near-interface O vacancy in SiO₂/4H-SiC(112̄0), a-SiO₂ side, 2.0 Å from interface 1, site with 2 Si nearest neighbors by HISS (remark: one site in one model; one charge is only metastable; the carrier is trapped on other atoms nearby; the same calculation in HSE06 missed its lab check) -> transition level above valence band of 4H-SiC (0/-1) 3.75 eV